Relaxed structures from a DFT study of a Si vacancy near the interface of SiO2 on relaxed Si0.75Ge0.25(001)

They can include metastable forms and reference structures, such as a clean host or a free molecule. Learned potentials proposed many of the starting structures, and made any amorphous part.

A periodic cell (Ge24H4O72Si111, charge -1, net moment 1 μB), relaxed in r2SCAN:
211
Lattice="10.9898 0 0 0 10.9898 0 0.0872 0.6446 30.3031" pbc="T T T"
H 2.767 8.311 0.008
O 10.672 5.214 0.094
O 10.954 0.345 0.284
O 5.316 9.102 0.411
O 3.541 10.937 0.355
Ge 6.646 1.177 0.522
Ge 1.764 7.287 0.525
Si 4.729 4.677 0.685
Si 6.602 6.244 0.704
Si 0.988 1.516 0.813
Si 9.905 10.168 0.773
Si 9.54 4.342 0.869
Si 5.811 8.209 1.705
Si 2.775 0.384 1.778
Si 5.637 2.88 1.917
Si 2.918 5.669 1.872
Si 0.156 8.473 1.908
Si 8.245 0.182 2.036
Si 10.86 2.946 2.172
Si 8.248 5.645 2.235
Si 4.194 1.58 3.248
Si 4.266 7.067 3.216
Si 1.59 9.803 3.215
Si 1.49 4.305 3.252
Si 9.736 7.121 3.305
Si 6.987 9.637 3.257
Si 6.979 4.13 3.442
Si 9.571 1.525 3.468
Si 2.849 2.936 4.645
Si 2.921 8.43 4.611
Ge 5.552 11.076 4.588
Ge 0.116 0.115 4.651
Ge 5.564 5.613 4.67
Ge 0.106 5.672 4.656
Si 8.388 8.423 4.71
Si 8.322 2.886 4.864
Ge 1.531 7.073 6.035
Ge 1.492 1.548 6.061
Ge 6.922 1.462 6.111
Si 4.189 4.257 6.085
Si 9.733 4.29 6.106
Ge 7.012 7.005 6.072
Si 4.222 9.742 6.061
Si 9.736 9.758 6.1
Si 0.102 2.92 7.45
Si 2.862 5.653 7.434
Si 0.134 8.41 7.449
Si 5.605 8.395 7.433
Si 2.864 11.107 7.429
Si 5.551 2.878 7.463
Si 8.386 5.64 7.485
Si 8.365 11.12 7.461
Si 4.192 1.487 8.806
Si 9.72 1.536 8.797
Si 6.989 4.234 8.789
Si 1.494 4.279 8.775
Si 4.225 7.028 8.794
Si 9.772 7.04 8.808
Si 7 9.741 8.789
Si 1.507 9.754 8.83
Si 2.829 2.889 10.108
Si 8.433 8.453 10.127
Si 8.371 2.894 10.163
Ge 0.144 5.636 10.207
Ge 5.591 5.614 10.166
Si 2.881 8.38 10.2
Ge 0.109 11.148 10.204
Ge 5.572 11.067 10.19
Si 4.179 4.175 11.496
Ge 7.072 7.069 11.466
Ge 6.999 1.5 11.551
Ge 1.5 1.596 11.614
Si 9.736 4.241 11.55
Si 4.21 9.688 11.641
Si 9.738 9.765 11.607
Ge 1.569 6.998 11.68
Si 8.392 5.646 12.845
Si 5.567 2.875 12.869
Si 5.691 8.331 12.94
Si 0.075 2.973 13.021
Si 2.935 5.47 13.013
Si 0.107 8.397 12.99
Si 8.354 11.14 12.973
Si 2.883 11.168 12.951
Si 6.735 4.526 14.066
Ge 4.89 6.367 14.133
Si 4.293 1.516 14.328
Si 9.511 1.739 14.31
Si 9.697 6.975 14.294
Si 6.978 9.747 14.305
Si 1.393 9.912 14.255
Si 1.486 4.252 14.475
Si 8.079 3.211 15.596
Si 8.281 8.314 15.634
Ge 10.862 11.25 15.629
Si 2.835 2.733 15.757
Ge 0.198 5.869 15.844
Ge 5.511 10.956 15.763
Ge 2.829 9.476 16.181
Si 4.742 6.404 16.457
Si 1.894 0.668 16.824
Si 6.992 1.572 16.924
Si 9.987 9.381 16.864
H 3.619 7.185 17.038
Ge 9.662 4.312 17.109
Si 0.957 7.99 17.055
Si 4.091 4.25 17.167
Si 6.753 7.379 17.225
H 10.56 3.16 17.59
O 8.253 1.088 17.922
Si 5.427 2.661 18.244
O 7.399 6.231 18.182
O 6.411 8.655 18.211
O 3.058 4.796 18.356
O 9.521 9.831 18.396
O 1.867 0.576 18.495
O 4.21 1.678 18.746
O 1.061 7.643 18.691
Si 8.649 5.53 18.925
Si 8.724 11.06 19.082
O 0.702 5.112 19.447
Si 2.788 1.483 19.465
O 9.672 6.69 19.463
O 6.189 3.111 19.611
Si 2.13 4.392 19.594
O 1.904 2.818 19.668
Si 0.281 6.658 19.698
Si 6.422 9.224 19.71
O 7.377 10.52 19.823
O 9.7 0.762 20.206
O 4.906 9.599 20.186
O 8.029 4.826 20.267
Si 6.605 4.196 20.708
O 5.425 5.301 20.822
O 3.751 7.327 20.843
O 6.97 8.099 20.768
O 3.121 0.938 20.945
O 2.824 4.86 20.979
O 0.694 7 21.224
Si 4.025 5.835 21.407
Si 4.123 8.809 21.374
Si 10.215 11.299 21.675
O 9.843 9.732 21.828
O 2.792 9.56 21.888
O 0.813 11.413 21.978
O 6.774 3.419 22.112
Si 2.396 11.12 22.127
Si 6.691 8.038 22.363
O 5.198 8.643 22.606
O 9.426 1.131 22.821
Si 0.389 6.676 22.764
O 6.84 6.519 22.881
O 4.023 5.879 23.023
O 10.88 5.171 23.102
O 10.076 7.52 23.182
O 7.766 8.906 23.192
Si 9.376 8.95 23.154
O 2.966 0.549 23.585
Si 6.336 3.068 23.619
O 4.99 2.191 23.694
O 1.707 6.984 23.663
Si 9.05 1.841 24.219
Si 3.067 6.325 24.249
O 7.483 2.165 24.285
Si 7.005 5.852 24.348
O 9.907 3.18 24.351
O 6.16 4.47 24.422
Si 10.009 4.77 24.41
O 8.558 5.469 24.532
O 9.867 9.64 24.494
Si 3.936 1.36 24.593
O 2.77 5.014 25.131
O 3.845 7.396 25.18
O 3.04 2.426 25.408
O 6.454 6.923 25.444
O 9.367 0.95 25.526
O 10.821 5.18 25.742
O 4.678 11.412 25.705
Si 10.063 10.52 25.79
O 0.669 10.675 25.993
Si 3.174 3.845 26.151
Si 5.115 7.502 26.184
O 5.237 9.042 26.671
O 4.63 4.046 26.825
Si 4.511 10.454 27.015
O 9.421 9.803 27.097
Si 10.593 5.117 27.33
O 2.925 10.246 27.264
O 2.194 3.867 27.41
Si 1.449 10.847 27.397
O 4.89 6.581 27.498
O 9.101 5.638 27.692
O 1.382 1.409 27.781
O 10.74 3.597 27.921
Si 5.165 5.052 27.971
O 0.695 6.132 27.99
O 6.734 4.687 28.094
Si 1.201 2.932 28.243
O 5.088 11.072 28.417
Si 10.079 9.504 28.542
O 0.647 9.984 28.507
Si 7.975 5.411 28.821
O 10.118 7.957 28.956
O 4.467 4.879 29.422
Si 0.348 6.946 29.354
O 7.406 6.793 29.49
H 7.45 2.35 29.593
O 9.269 10.302 29.687
O 1.57 3.011 29.806
O 8.592 4.458 29.996
Si 5.101 11.201 30.059

A periodic cell (Ge24H4O72Si111), relaxed in HSE06:
211
Lattice="10.9898 0 0 0 10.9898 0 0.0872 0.6446 30.3031" pbc="T T T"
H 2.744 8.322 0.095
O 10.615 5.256 0.171
O 10.952 0.337 0.364
O 3.526 10.923 0.424
O 5.298 9.098 0.469
Ge 6.622 1.165 0.556
Ge 1.741 7.297 0.611
Si 4.705 4.703 0.737
Si 0.982 1.521 0.845
Si 6.577 6.258 0.796
Si 9.892 10.175 0.844
Si 9.493 4.358 0.922
Si 2.757 0.384 1.833
Si 5.778 8.221 1.776
Si 5.611 2.877 1.945
Si 2.896 5.671 1.944
Si 0.13 8.476 1.985
Si 8.22 0.186 2.091
Si 10.838 2.951 2.201
Si 8.22 5.641 2.318
Si 4.18 1.58 3.296
Si 1.466 4.295 3.307
Si 4.235 7.071 3.287
Si 6.974 9.64 3.32
Si 1.568 9.804 3.28
Si 9.715 7.118 3.373
Si 9.556 1.529 3.515
Si 6.945 4.112 3.495
Ge 5.535 11.074 4.643
Ge 0.093 0.109 4.709
Si 2.832 2.926 4.693
Ge 5.539 5.603 4.728
Ge 0.084 5.661 4.715
Si 2.884 8.422 4.685
Si 8.371 8.419 4.772
Si 8.3 2.876 4.918
Ge 1.49 1.525 6.114
Si 4.161 4.245 6.142
Ge 7.006 6.987 6.126
Ge 1.493 7.055 6.117
Si 4.214 9.724 6.112
Ge 6.908 1.449 6.177
Si 9.715 4.275 6.161
Si 9.724 9.743 6.167
Si 0.095 2.9 7.487
Si 5.534 2.877 7.519
Si 2.835 5.628 7.505
Si 8.38 5.627 7.549
Si 0.093 8.386 7.547
Si 5.59 8.368 7.479
Si 2.866 11.076 7.484
Si 8.349 11.091 7.524
Si 9.722 1.515 8.826
Si 1.469 4.241 8.841
Si 6.968 4.244 8.845
Si 4.218 7.001 8.844
Si 6.985 9.696 8.845
Si 4.193 1.465 8.854
Si 9.726 7.012 8.933
Si 1.53 9.704 8.886
Si 2.824 2.848 10.155
Si 8.372 2.894 10.163
Ge 5.582 11.043 10.232
Ge 0.121 11.109 10.207
Ge 0.146 5.598 10.305
Ge 5.563 5.611 10.25
Si 2.91 8.331 10.28
Si 8.321 8.386 10.262
Ge 7.06 1.474 11.545
Si 4.189 4.118 11.541
Ge 1.491 1.547 11.645
Si 9.664 4.227 11.61
Si 9.767 9.701 11.583
Ge 6.903 7.065 11.71
Si 4.227 9.683 11.698
Ge 1.658 6.896 11.783
Si 5.61 2.818 12.851
Si 0.104 8.298 12.947
Si 8.505 11.166 12.918
Si 0.046 2.921 12.997
Si 8.3 5.607 12.95
Si 2.875 11.099 12.973
Si 2.977 5.278 13.168
Si 5.616 8.489 13.228
Si 6.735 4.368 14.192
Si 1.39 9.762 14.222
Si 4.315 1.472 14.273
Si 9.652 1.641 14.339
Si 9.717 6.921 14.286
Si 7.175 9.866 14.255
Si 1.43 4.075 14.474
Ge 4.652 5.458 14.978
Si 8.232 3.138 15.541
Ge 4.8 7.817 15.521
Si 8.43 8.397 15.564
Si 2.756 2.453 15.709
Ge 10.989 11.126 15.658
Ge 5.874 11.256 15.668
Ge 0.199 5.767 15.804
Si 2.664 9.034 16.055
H 5.002 10.401 16.598
Si 2.074 0.357 16.8
Si 3.976 4.081 16.844
Si 10.065 9.351 16.901
Si 7.185 1.738 17.022
Si 6.773 7.715 17.039
Ge 9.63 4.327 17.055
Si 0.902 7.81 17.062
H 10.453 3.208 17.702
O 3.051 4.942 17.939
O 7.232 6.376 17.891
O 8.371 1.143 18.006
Si 5.409 2.715 18.143
O 6.527 8.853 18.182
O 9.571 9.837 18.407
O 2.078 11.379 18.462
O 4.388 1.502 18.566
Si 8.459 5.624 18.686
O 1.042 7.537 18.694
Si 8.828 11.076 19.136
O 2.16 2.841 19.232
Si 2.225 4.439 19.244
O 0.717 5.011 19.23
Si 2.963 1.445 19.32
O 9.613 6.625 19.282
O 5.767 3.381 19.569
Si 0.208 6.505 19.618
Si 6.498 9.31 19.717
O 7.479 10.577 19.892
O 7.841 4.884 19.995
O 9.817 0.772 20.228
O 4.97 9.666 20.151
Si 6.449 4.362 20.624
O 2.923 4.926 20.61
O 7.004 8.134 20.724
O 3.634 7.462 20.792
O 3.205 1.112 20.877
O 5.436 5.589 20.861
O 0.568 6.733 21.169
Si 3.937 5.959 21.296
Si 4.141 8.899 21.324
Si 10.331 11.41 21.724
O 2.858 9.723 21.816
O 0.924 0.604 21.932
O 6.682 3.532 21.984
O 10.002 9.857 21.99
Si 2.495 11.281 22.072
Si 6.72 8.096 22.324
O 5.208 8.652 22.541
Si 0.258 6.597 22.739
O 9.56 1.318 22.812
O 3.795 5.87 22.898
O 6.921 6.613 22.904
O 9.954 7.498 23.019
O 7.769 9.049 23.087
O 10.758 5.123 23.19
Si 9.377 8.975 23.173
Si 6.317 3.168 23.513
O 3.032 0.646 23.55
O 1.562 6.978 23.634
O 5.012 2.252 23.67
O 7.506 2.294 24.122
Si 9.044 1.889 24.226
Si 2.949 6.338 24.196
O 6.106 4.554 24.327
Si 6.981 5.915 24.36
Si 3.974 1.439 24.596
O 9.896 3.179 24.631
Si 9.953 4.775 24.551
O 8.501 5.473 24.639
O 9.808 9.419 24.634
O 2.711 5.049 25.124
O 3.782 7.403 25.087
O 9.168 0.822 25.422
O 3.063 2.492 25.401
O 6.379 6.973 25.432
O 4.687 11.492 25.724
O 10.782 5.282 25.831
Si 9.945 10.467 25.815
O 0.538 10.732 25.99
Si 5.017 7.54 26.137
Si 3.14 3.902 26.162
O 5.122 9.082 26.611
O 4.583 4.13 26.853
Si 4.447 10.503 27.003
O 9.337 9.837 27.176
O 2.85 10.345 27.188
O 2.148 3.889 27.411
Si 10.563 5.183 27.417
Si 1.363 10.902 27.367
O 4.802 6.649 27.471
O 1.284 1.457 27.76
O 9.075 5.702 27.783
O 10.705 3.66 27.988
Si 5.114 5.144 27.992
O 6.686 4.789 28.125
O 0.679 6.171 28.084
Si 1.16 2.966 28.262
O 5.009 11.038 28.449
O 0.611 10.022 28.496
Si 10.048 9.541 28.593
Si 7.93 5.468 28.887
O 10.106 8.002 29.024
Si 0.315 6.983 29.439
O 4.44 4.986 29.457
H 7.443 2.352 29.639
O 7.372 6.837 29.584
O 1.554 2.992 29.822
O 9.261 10.329 29.755
O 8.533 4.494 30.053
Si 5.065 11.181 30.09

A periodic cell (Ge24H4O72Si111), relaxed in HSE06:
211
Lattice="10.9898 0 0 0 10.9898 0 0.0872 0.6446 30.3031" pbc="T T T"
H 2.769 8.313 0.04
O 10.652 5.242 0.13
O 10.964 0.322 0.338
O 5.328 9.098 0.427
O 3.557 10.927 0.392
Ge 6.659 1.167 0.53
Ge 1.765 7.287 0.553
Si 4.734 4.688 0.711
Si 6.607 6.246 0.748
Si 0.997 1.504 0.82
Si 9.914 10.157 0.829
Si 9.532 4.35 0.89
Si 5.816 8.213 1.724
Si 2.784 0.382 1.799
Si 5.647 2.874 1.919
Si 2.923 5.67 1.897
Si 0.167 8.463 1.948
Si 8.249 0.184 2.065
Si 10.871 2.948 2.171
Si 8.253 5.642 2.27
Si 4.274 7.069 3.229
Si 1.607 9.797 3.237
Si 4.208 1.579 3.259
Si 1.501 4.295 3.263
Si 9.747 7.113 3.332
Si 6.999 9.632 3.276
Si 9.588 1.528 3.478
Si 6.984 4.116 3.453
Si 2.938 8.423 4.629
Ge 5.564 11.07 4.597
Ge 0.131 0.11 4.657
Si 2.865 2.931 4.652
Ge 5.572 5.606 4.674
Ge 0.119 5.658 4.668
Si 8.4 8.418 4.724
Si 8.338 2.882 4.873
Ge 1.553 7.053 6.044
Ge 1.517 1.533 6.065
Ge 6.943 1.451 6.116
Si 4.204 4.247 6.091
Si 9.752 4.276 6.115
Ge 7.028 6.992 6.076
Si 4.243 9.732 6.072
Si 9.757 9.748 6.105
Si 0.124 2.901 7.447
Si 2.879 5.629 7.448
Si 0.157 8.396 7.447
Si 5.625 8.383 7.435
Si 2.892 11.094 7.436
Si 5.573 2.87 7.461
Si 8.405 5.628 7.485
Si 8.391 11.109 7.462
Si 4.228 1.473 8.806
Si 9.75 1.521 8.794
Si 1.518 4.235 8.784
Si 7.01 4.224 8.783
Si 4.244 7.016 8.788
Si 9.802 7.018 8.799
Si 1.535 9.733 8.824
Si 7.032 9.726 8.782
Si 2.861 2.846 10.121
Si 8.4 2.885 10.145
Si 8.469 8.436 10.105
Ge 0.164 5.599 10.195
Ge 5.61 5.607 10.155
Si 2.901 8.359 10.195
Ge 0.145 11.128 10.194
Ge 5.616 11.057 10.187
Ge 7.106 7.06 11.439
Ge 7.058 1.494 11.547
Si 4.202 4.165 11.482
Si 9.754 4.212 11.549
Ge 1.544 1.534 11.639
Si 4.248 9.671 11.613
Si 9.78 9.737 11.583
Ge 1.593 6.947 11.66
Si 5.609 2.884 12.832
Si 8.398 5.628 12.823
Si 5.722 8.326 12.899
Si 0.117 2.942 12.999
Si 2.971 5.45 13.014
Si 0.109 8.325 12.951
Si 2.937 11.09 12.987
Si 8.44 11.131 12.952
Si 6.748 4.527 14.057
Ge 4.93 6.378 14.118
Si 1.487 9.705 14.249
Si 7.047 9.748 14.241
Si 4.315 1.56 14.282
Si 9.637 1.673 14.327
Si 9.678 6.953 14.282
Si 1.5 4.209 14.46
Si 8.166 3.218 15.548
Si 8.252 8.305 15.614
Ge 10.986 11.086 15.627
Ge 5.793 11.212 15.635
Si 2.872 2.712 15.752
Ge 0.141 5.793 15.819
Si 2.611 8.943 16.214
Ge 4.393 6.949 16.393
H 4.872 10.373 16.544
Si 2.051 0.431 16.827
Si 9.918 9.356 16.897
Si 7.025 1.778 16.971
Ge 9.611 4.333 17.129
Si 3.891 4.525 17.132
Si 0.757 7.826 17.11
Si 6.637 7.506 17.194
H 10.477 3.193 17.684
O 8.177 1.237 18.042
O 7.236 6.265 18.072
Si 5.35 2.924 18.175
O 6.484 8.785 18.201
O 2.746 4.845 18.273
O 9.443 9.941 18.366
O 2.036 0.466 18.478
O 4.157 1.896 18.634
O 0.981 7.51 18.721
Si 8.5 5.607 18.859
Si 8.681 11.145 19.133
Si 2.809 1.529 19.427
O 9.549 6.742 19.391
O 1.803 2.78 19.6
O 6.107 3.243 19.567
Si 1.96 4.37 19.589
O 0.499 5.04 19.581
Si 6.423 9.274 19.727
Si 0.132 6.612 19.753
O 7.359 10.576 19.89
O 4.882 9.593 20.146
O 9.69 0.795 20.244
O 7.924 4.927 20.219
Si 6.526 4.281 20.705
O 6.945 8.108 20.738
O 5.344 5.373 20.838
O 3.637 7.355 20.826
O 3.187 1.02 20.905
O 2.768 4.849 20.901
O 0.543 7.017 21.252
Si 4.084 8.823 21.338
Si 3.917 5.862 21.389
Si 10.252 11.359 21.708
O 2.794 9.638 21.839
O 0.859 0.514 21.902
O 9.892 9.799 21.914
O 6.728 3.462 22.071
Si 2.434 11.202 22.084
Si 6.662 8.05 22.335
O 5.159 8.627 22.557
Si 0.306 6.722 22.813
O 9.511 1.205 22.868
O 6.837 6.547 22.879
O 3.899 5.885 22.997
O 10.813 5.216 23.143
O 7.715 8.969 23.12
O 10.015 7.579 23.247
Si 9.321 9.01 23.192
O 2.978 0.608 23.553
Si 6.334 3.099 23.59
O 5.016 2.191 23.68
O 1.643 7.03 23.676
O 7.507 2.223 24.232
Si 9.07 1.892 24.256
Si 6.974 5.88 24.35
Si 2.999 6.355 24.257
O 9.919 3.226 24.439
O 6.13 4.498 24.387
Si 9.975 4.815 24.468
Si 3.945 1.397 24.585
O 8.515 5.489 24.571
O 9.688 9.666 24.579
O 2.72 5.055 25.155
O 3.812 7.415 25.165
O 3.062 2.483 25.377
O 6.408 6.951 25.428
O 9.334 1.001 25.571
O 4.651 11.445 25.711
O 10.789 5.258 25.781
Si 9.983 10.551 25.846
O 0.6 10.643 25.996
Si 3.159 3.883 26.157
Si 5.076 7.53 26.176
O 5.195 9.07 26.65
O 4.607 4.106 26.837
Si 4.476 10.477 27.013
O 9.36 9.865 27.172
O 2.888 10.276 27.242
O 2.179 3.857 27.412
Si 10.579 5.146 27.367
Si 1.404 10.85 27.381
O 4.873 6.623 27.5
O 1.318 1.417 27.731
O 9.092 5.661 27.739
O 10.725 3.619 27.929
Si 5.15 5.1 27.986
O 0.693 6.137 28.034
O 6.716 4.725 28.117
Si 1.175 2.928 28.232
O 5.053 11.065 28.428
O 0.628 10.004 28.518
Si 10.063 9.524 28.584
Si 7.96 5.428 28.856
O 10.119 7.973 28.968
O 4.464 4.935 29.443
Si 0.337 6.962 29.384
O 7.401 6.804 29.537
H 7.475 2.344 29.608
O 1.557 2.969 29.792
O 9.269 10.289 29.756
O 8.576 4.469 30.027
Si 5.102 11.19 30.068

A periodic cell (Ge24H4O72Si111, charge -1, net moment 1 μB), relaxed in HSE06:
211
Lattice="10.9898 0 0 0 10.9898 0 0.0872 0.6446 30.3031" pbc="T T T"
H 2.763 8.311 0.032
O 10.647 5.24 0.121
O 10.963 0.33 0.331
O 5.325 9.099 0.423
O 3.553 10.928 0.388
Ge 6.653 1.17 0.531
Ge 1.76 7.288 0.553
Si 4.732 4.69 0.713
Si 6.605 6.248 0.749
Si 0.996 1.509 0.822
Si 9.913 10.163 0.824
Si 9.53 4.352 0.891
Si 5.812 8.216 1.725
Si 2.782 0.384 1.799
Si 5.643 2.877 1.923
Si 2.92 5.673 1.898
Si 0.163 8.469 1.946
Si 8.247 0.187 2.063
Si 10.869 2.951 2.173
Si 8.252 5.645 2.27
Si 4.27 7.073 3.231
Si 1.602 9.802 3.237
Si 4.203 1.583 3.261
Si 1.498 4.3 3.267
Si 9.743 7.119 3.333
Si 6.995 9.637 3.276
Si 9.583 1.532 3.479
Si 6.982 4.12 3.455
Si 2.933 8.429 4.631
Ge 5.561 11.076 4.601
Ge 0.125 0.115 4.66
Si 2.86 2.935 4.656
Ge 5.57 5.611 4.677
Ge 0.116 5.666 4.672
Si 8.395 8.423 4.727
Si 8.333 2.886 4.876
Ge 1.508 1.541 6.07
Ge 6.938 1.457 6.123
Si 4.2 4.253 6.094
Si 9.746 4.283 6.119
Ge 7.023 6.998 6.08
Ge 1.548 7.061 6.051
Si 4.237 9.739 6.074
Si 9.751 9.754 6.109
Si 5.619 8.389 7.44
Si 2.883 11.101 7.439
Si 0.118 2.911 7.455
Si 5.566 2.876 7.468
Si 2.877 5.637 7.451
Si 8.401 5.635 7.491
Si 0.15 8.404 7.454
Si 8.385 11.114 7.469
Si 4.215 1.479 8.811
Si 9.742 1.529 8.801
Si 1.515 4.248 8.788
Si 7.004 4.231 8.789
Si 4.238 7.024 8.796
Si 9.794 7.028 8.807
Si 1.529 9.743 8.832
Si 7.022 9.732 8.789
Si 2.852 2.857 10.129
Si 8.46 8.443 10.116
Si 8.392 2.892 10.153
Ge 0.165 5.615 10.202
Ge 5.607 5.615 10.163
Si 2.893 8.368 10.204
Ge 0.141 11.141 10.203
Ge 5.6 11.06 10.192
Ge 7.035 1.499 11.547
Si 4.195 4.176 11.489
Si 9.756 4.223 11.546
Ge 7.098 7.067 11.456
Si 4.237 9.675 11.631
Si 9.774 9.748 11.59
Ge 1.537 1.55 11.654
Ge 1.589 6.967 11.677
Si 5.598 2.89 12.842
Si 8.404 5.63 12.824
Si 5.703 8.316 12.922
Si 8.42 11.141 12.948
Si 0.105 2.96 13.013
Si 2.974 5.465 13.022
Si 0.114 8.358 12.972
Si 2.921 11.098 13.001
Si 6.748 4.537 14.056
Ge 4.923 6.37 14.169
Si 7.042 9.743 14.243
Si 4.298 1.567 14.294
Si 9.591 1.7 14.319
Si 9.678 6.968 14.279
Si 1.466 9.75 14.294
Si 1.507 4.229 14.466
Si 8.148 3.237 15.538
Si 8.247 8.3 15.622
Ge 5.784 11.209 15.632
Ge 10.949 11.153 15.631
Si 2.848 2.713 15.767
Ge 0.165 5.836 15.813
Si 2.687 9.045 16.235
Ge 4.344 6.887 16.446
H 4.852 10.354 16.519
Si 2.026 0.484 16.803
Si 9.931 9.369 16.871
Si 7.037 1.766 16.964
Ge 9.627 4.347 17.093
Si 3.945 4.462 17.099
Si 0.812 7.888 17.083
Si 6.609 7.465 17.18
H 10.492 3.202 17.642
O 8.204 1.225 18.024
O 7.249 6.253 18.08
Si 5.339 2.853 18.172
O 6.474 8.752 18.199
O 2.827 4.817 18.279
O 9.456 9.919 18.363
O 1.967 0.493 18.47
O 4.175 1.793 18.642
O 0.979 7.542 18.706
Si 8.516 5.585 18.841
Si 8.694 11.128 19.112
Si 2.8 1.502 19.416
O 9.56 6.712 19.406
O 0.549 5.049 19.54
O 1.841 2.785 19.625
O 6.063 3.202 19.585
Si 2.007 4.372 19.572
Si 0.154 6.612 19.721
Si 6.429 9.263 19.711
O 7.367 10.566 19.869
O 9.694 0.782 20.237
O 7.932 4.876 20.191
O 4.896 9.596 20.158
Si 6.527 4.254 20.684
O 6.958 8.114 20.746
O 5.367 5.369 20.843
O 3.662 7.354 20.833
O 3.169 0.988 20.901
O 2.779 4.858 20.91
O 0.559 6.999 21.235
Si 4.098 8.823 21.344
Si 3.938 5.859 21.384
Si 10.247 11.345 21.698
O 0.85 0.489 21.929
O 2.8 9.619 21.86
O 9.884 9.785 21.905
O 6.738 3.457 22.069
Si 2.429 11.183 22.085
Si 6.671 8.052 22.337
O 5.171 8.63 22.57
Si 0.315 6.704 22.789
O 9.499 1.192 22.857
O 6.844 6.548 22.881
O 3.922 5.883 22.998
O 10.817 5.202 23.137
O 7.726 8.958 23.142
O 10.026 7.562 23.234
Si 9.332 8.994 23.186
O 2.977 0.601 23.555
Si 6.334 3.096 23.581
O 5.012 2.192 23.68
O 1.648 7.01 23.665
Si 9.063 1.882 24.242
O 7.5 2.212 24.233
Si 3.008 6.346 24.245
Si 6.976 5.875 24.345
O 9.91 3.217 24.433
O 6.136 4.492 24.387
Si 9.975 4.806 24.459
Si 3.944 1.391 24.58
O 8.518 5.486 24.574
O 9.726 9.647 24.57
O 2.729 5.046 25.147
O 3.807 7.409 25.166
O 3.064 2.473 25.385
O 6.406 6.941 25.431
O 9.329 0.986 25.556
O 4.656 11.44 25.708
O 10.789 5.243 25.778
Si 9.993 10.545 25.834
O 0.608 10.657 25.996
Si 3.162 3.877 26.154
Si 5.073 7.523 26.171
O 5.194 9.064 26.648
O 4.608 4.1 26.84
Si 4.48 10.475 27.009
O 9.37 9.861 27.162
O 2.892 10.277 27.242
O 2.179 3.861 27.408
Si 10.578 5.144 27.363
Si 1.409 10.855 27.382
O 4.869 6.62 27.499
O 1.327 1.42 27.741
O 9.091 5.658 27.738
O 10.727 3.619 27.932
Si 5.149 5.099 27.987
O 0.69 6.14 28.027
O 6.715 4.726 28.117
Si 1.18 2.932 28.235
O 5.055 11.063 28.425
O 0.632 10.004 28.515
Si 10.066 9.526 28.578
Si 7.959 5.429 28.857
O 10.119 7.975 28.963
O 4.463 4.934 29.444
Si 0.336 6.963 29.381
O 7.399 6.806 29.536
H 7.464 2.345 29.604
O 9.272 10.296 29.746
O 1.56 2.978 29.795
O 8.573 4.469 30.026
Si 5.099 11.192 30.068
